Calculated properties

formula & space group & case & functional & result \\
\hline
CrLiNa$_2$F$_6$ & P2$_1$/c & - & hybrid DFT (HSE06) & magnitude of the largest Cr magnetic moment within atomic spheres 2.42 μB \\
Bi$_2$Sr$_2$O$_5$ & Pnma & - & DFT (r2SCAN) & bulk modulus B 50 GPa \\
BiAg$_5$Ca$_6$ & Immm & - & DFT (r2SCAN) & ε$_1$ at 633 nm -4.5; imaginary part of the relative permittivity at 633 nm 12 \\
S2ICl & P-1 & - & r²SCAN+rVV10 & computed electronic band gap 1.4 eV \\
Ag$_6$AsF$_{12}$ & R$\bar{3}$ & - & DFT (r2SCAN) & density ρ 5.35 g cm⁻³ \\
TaZn5 & Cmmm & - & DFT (r2SCAN) & Fermi-level DOS projected onto Ta 5d orbitals (per eV per Ta atom) 1.08; Fermi-level DOS projected onto Zn 3d orbitals (per eV per Zn atom) 0.012 \\
SnSrGe$_2$S$_6$ & C2/c & - & r²SCAN+rVV10 & pressure derivative of the band gap -102 meV/GPa; computed derivative of the band gap with respect to ln V 3.38 eV; computed slope of the minimum direct gap vs. ln(V/V$_0$) 3.68 eV; bulk modulus 33.0 GPa \\
CuSc$_6$Sb$_2$ & P$\bar{6}$2m & - & DFT (r2SCAN) & absolute value of eQV_zz/h at the antimony nucleus 7.84 MHz; highest NQR transition frequency for Sb 2.35 MHz \\
CaPbC$_2$O$_6$ & R$\bar{3}$ & - & DFT (r2SCAN) & n-type DOS effective mass 4.7 m₀; CB effective density of states at 300 K 2.6e+20 per cm³; splitting between the lowest and second-lowest conduction bands 0.78 eV; hole mass 5.1 m₀; DOS effective mass m*$_{DOS}$ (holes) 15 m₀; effective density of states for holes at T = 300 K 1.4e+21 per cm³ \\
FrRb2Ag3As2 & R-3m & - & hybrid DFT (HSE06) & computed electronic band gap 1.8 eV \\
Ru$_2$Sr$_5$N$_7$ & P$\bar{1}$ & 99Ru Mössbauer resonance & DFT (r2SCAN) & mean isomer shift δ with respect to metallic ruthenium 0.44 mm/s \\
NpCuBa$_2$S$_5$ & Cmc2$_1$ & - & r²SCAN+rVV10 & mean net atomic charge of Ba from Bader analysis 1.47 e; mean net atomic charge of Cu from Bader analysis 0.54 e; mean net atomic charge of Np from Bader analysis 1.99 e; mean net atomic charge of S from Bader analysis -1.10 e \\
Ga$_2$Sr$_5$F$_{16}$ & Ccce & - & DFT (r2SCAN) & energy above the hull (EAH) 4 meV/atom; cohesive energy of the solid 5.04 eV/atom; density ρ 4.33 g cm⁻³ \\
SnAlAu$_6$ & C2/m & - & DFT (r2SCAN) & bare Drude plasma energy 6.33 eV; smallest principal value of unscreened ħω_p 6.05 eV; negative of the ratio of the real to the imaginary part of the permittivity at 633 nm 0.86; solar absorptance of an opaque sample 26 %; VLT (10 nm film) 24 %; bandwidth of hyperbolic dispersion 0.00 eV \\
Ni$_2$Co$_2$MgY & Imm2 & - & DFT (r2SCAN) & magnetic moment per atom 0.6 Bohr magnetons per atom \\
AlY$_2$Ge$_2$ & Immm & - & DFT (r2SCAN) & intraband plasma frequency 4.22 eV; root mean square (RMS) electron velocity on the Fermi surface 5.43 ×10⁵ m/s; ρλ 16.3 ×10⁻¹⁶ Ω m²; minimum plasma frequency 3.23 eV; maximum plasma frequency 5.35 eV; resistivity × MFP along the best axis 11.2 ×10⁻¹⁶ Ω m² \\
HfScCuS$_4$ & Imma & - & DFT (r2SCAN) & effective mass of electrons 0.23 m₀ \\
CrWY$_2$Si$_2$C & Cm & - & DFT (r2SCAN) & N(E$_F$) 0.27 per eV per atom \\
FeCdCl$_{14}$ & P1 & - & r²SCAN+rVV10 & atomic volume 28 Å3/atom \\
PaY$_6$O$_{12}$ & R$\bar{3}$ & - & DFT (r2SCAN) & intraband plasma frequency 0.70 eV; root mean square (RMS) electron velocity on the Fermi surface 0.64 ×10⁵ m/s; ρλ 71.0 ×10⁻¹⁶ Ω m²; minimum plasma frequency 0.65 eV; maximum plasma frequency 0.72 eV; resistivity × MFP along the best axis 66.5 ×10⁻¹⁶ Ω m² \\
Mo$_2$WVNb & P2$_1$/m & - & DFT (r2SCAN) & mean atoms-in-molecules (AIM) basin volume for Nb 14.9 Å^3; mean atoms-in-molecules (AIM) basin volume for V 11.2 Å^3; mean atoms-in-molecules (AIM) basin volume for W 18.5 Å^3; mean atoms-in-molecules (AIM) basin volume for Mo 16.8 Å^3 \\
ZnAc$_2$RaS$_5$ & I4/mcm & - & r²SCAN+rVV10 & closest Zn–S contact distance 2.30 Å; closest Ac–S contact distance 2.92 Å; closest Ra–S contact distance 3.45 Å \\
Ni$_9$TiGe$_2$ & P4/mmm & - & DFT (r2SCAN) & absolute value of eQV_zz/h at the germanium nucleus 2.29 MHz; highest NQR transition frequency for Ge 0.382 MHz \\
Zn$_6$Zr$_2$Mg & P6/mmm & - & DFT (r2SCAN) & Fermi-level DOS projected onto Zr 4d orbitals (per eV per Zr atom) 0.92; Fermi-level DOS projected onto Zn 3d orbitals (per eV per Zn atom) 0.012 \\